Computed values

vdW-DF3-opt2 predicts that RuTa4Te4 (Ibam) has a density of 9.34 g/cm³, an energy above competing phases of 65 meV/atom and a states at Fermi level of 0.70 per eV per atom. r2SCAN meta-GGA gives Li₄B₃C₅ (P6̄m2, no. 187) a density of 2.26 g/cm³, an energy above competing phases of 23 meV/atom, a cohesive energy of 5.57 eV/atom and a states at Fermi level of 0.05 per eV per atom. r2SCAN+rVV10 gives ordered Cs₀.₇₅Rb₁.₂₅SHI (P4, no. 75) a density of 3.84 g/cm³, an energy above competing phases of 31 meV/atom and a cohesive energy of 2.94 eV/atom. Experiment gives Mg2GeO4 (olivine, Pnma) a density of 4.029 g/cm³ (single crystal, 298 K). r2SCAN meta-GGA gives Mg2GeO4 (Imma) a density of 4.26 g/cm³, an energy above competing phases of 52 meV/atom and a cohesive energy of 5.18 eV/atom. r2SCAN+rVV10 gives CsInBiSb₃ (Pnma, no. 62) a density of 5.91 g/cm³, an energy above competing phases of 16 meV/atom and a cohesive energy of 2.69 eV/atom. r2SCAN meta-GGA predicts that Rb2ZnAlAs2Br (Cmme) has a density of 4.21 g/cm³, an energy above competing phases of -1 meV/atom and a cohesive energy of 2.96 eV/atom. r2SCAN+U+rVV10 gives TaVO4 (I41md) a density of 7.43 g/cm³ and an energy above competing phases of -47 meV/atom. r2SCAN+D4 gives Se6O11F2 (C2) a density of 4.15 g/cm³ and an energy above competing phases of 14 meV/atom. r2SCAN meta-GGA predicts that Sr₂PbTiO₆ (P2₁/c, no. 14) has a density of 6.59 g/cm³, an energy above competing phases of 33 meV/atom and a cohesive energy of 5.47 eV/atom. r2SCAN meta-GGA gives Lu3HfN4 (Cmmm) a density of 12.41 g/cm³, an energy above competing phases of 0 meV/atom, a cohesive energy of 6.88 eV/atom and a states at Fermi level of 0.13 per eV per atom. r2SCAN meta-GGA predicts that Zr₅Ga₃ (P6₃/mcm, no. 193) has a density of 6.76 g/cm³, an energy above competing phases of 4 meV/atom, a cohesive energy of 5.20 eV/atom and a states at Fermi level of 0.63 per eV per atom. r2SCAN+rVV10 predicts that Cs2SnBr2F2 (Pnma) has a density of 4.40 g/cm³, an energy above competing phases of 22 meV/atom and a cohesive energy of 3.60 eV/atom. r2SCAN meta-GGA gives AuVO3 (Fmmm) a density of 6.34 g/cm³, an energy above competing phases of 73 meV/atom, a cohesive energy of 5.01 eV/atom and a states at Fermi level of 0.05 per eV per atom. In the lab, Ag4Sn (Mg type (hP2), P63/mmc) shows a density of 10 g/cm³. r2SCAN+rVV10 gives Ag₄Sn (R3̄m, no. 166) a density of 10.05 g/cm³, a cohesive energy of 3.20 eV/atom and a states at Fermi level of 0.236 per eV per atom. r2SCAN meta-GGA gives PtSi₂ (Pnnm, no. 58) a density of 8.70 g/cm³, an energy above competing phases of 42 meV/atom, a cohesive energy of 5.42 eV/atom and a states at Fermi level of 0.33 per eV per atom. r2SCAN meta-GGA predicts that AgAuGaAlTe4 (I-4) has a density of 6.23 g/cm³ and a cohesive energy of 3.04 eV/atom. r2SCAN+U gives PbBiFeHfO₆ (R3, no. 146) a density of 9.23 g/cm³ and an energy above competing phases of 49 meV/atom. r2SCAN meta-GGA predicts that Rb₄HgGa₁₂Sb₆P₄ (I4̄3m, no. 217) has a density of 5.49 g/cm³, an energy above competing phases of 27 meV/atom and a cohesive energy of 2.83 eV/atom. r2SCAN meta-GGA gives Cs2NaErF6 (Fm-3m) a density of 5.22 g/cm³ and an energy above competing phases of -33 meV/atom. r2SCAN meta-GGA predicts that Zr3TaO3NS4 (C2/m) has a density of 5.23 g/cm³, an energy above competing phases of 86 meV/atom and a cohesive energy of 6.50 eV/atom. r2SCAN meta-GGA gives Ga4SiO8 (C2/m) a density of 5.32 g/cm³, an energy above competing phases of 65 meV/atom and a cohesive energy of 5.22 eV/atom. r2SCAN meta-GGA predicts that TiV3Mn6Fe8Si6 (P-3m1) has a density of 7.22 g/cm³, an energy above competing phases of 28 meV/atom, a cohesive energy of 4.66 eV/atom and a states at Fermi level of 0.22 per eV per atom. Experiment gives CdS (P63mc) a cohesive energy of 2.84 eV per atom (heats of formation). Experiment gives CdS (greenockite, P63mc) a density of 4.9 g/cm³ (298 K, specific gravity). r2SCAN meta-GGA gives rocksalt cadmium(II) sulfide a density of 5.92 g/cm³, an energy above competing phases of 80 meV/atom and a cohesive energy of 2.74 eV/atom. r2SCAN+rVV10 gives Na₂S₃ (disodium trisulfide) (Cmcm, no. 63) a density of 2.15 g/cm³, an energy above competing phases of 67 meV/atom and a cohesive energy of 3.07 eV/atom. r2SCAN meta-GGA gives CaAlZr₆N₈ (R3m, no. 160) a density of 6.19 g/cm³, an energy above competing phases of 35 meV/atom, a cohesive energy of 6.72 eV/atom and a states at Fermi level of 0.24 per eV per atom. r2SCAN meta-GGA predicts that BiScTeO₆ (P3̄1c, no. 163) has a density of 6.52 g/cm³, an energy above competing phases of 24 meV/atom and a cohesive energy of 4.80 eV/atom. r2SCAN+U gives LiMg₂Ni₄AlO₈ (I4/mmm, no. 139) a density of 5.16 g/cm³ and an energy above competing phases of 4 meV/atom. r2SCAN meta-GGA gives YbPt₂AuB (P4mm, no. 99) a density of 15.84 g/cm³, an energy above competing phases of 47 meV/atom, a cohesive energy of 5.35 eV/atom and a states at Fermi level of 0.80 per eV per atom. r2SCAN meta-GGA predicts that LiZnTiVN₄ (Pc, no. 7) has a density of 4.10 g/cm³, an energy above competing phases of 46 meV/atom and a cohesive energy of 4.98 eV/atom. r2SCAN+rVV10 gives RuRh₃In₄ (R3, no. 146) a density of 10.69 g/cm³, an energy above competing phases of 195 meV/atom, a cohesive energy of 4.59 eV/atom and a states at Fermi level of 0.70 per eV per atom. r2SCAN meta-GGA predicts that ScIr₃B (Pm3̄m, no. 221) has a density of 15.05 g/cm³, an energy above competing phases of 92 meV/atom, a cohesive energy of 7.02 eV/atom and a states at Fermi level of 0.42 per eV per atom. r2SCAN meta-GGA gives ScTc2 (Fd-3m) a density of 7.92 g/cm³, an energy above competing phases of 35 meV/atom and a states at Fermi level of 0.91 per eV per atom.